r2SCAN gives a Zr dopant on a Si site (Zr_{Si}) in hafnon (hafnium orthosilicate) (remark: the spin is unsure; this charge state isn't settled) a local magnetic moment on the Zr atom in charge state +3, within its PAW sphere of -0.01 μB.